{"formula": "monoclinic CaBiS₂Br", "sg": "C2/m, no. 12", "xc": "DFT (r2SCAN)", "average distance from Ca to its 6 nearest neighbors [Å]": 2.847}
{"formula": "SrCaSn4Se6", "sg": "C2/m", "xc": "DFT (r2SCAN)", "average distance from Ca to its 6 nearest neighbors [Å]": 2.976, "average distance from Sr to its 6 nearest neighbors [Å]": 3.105}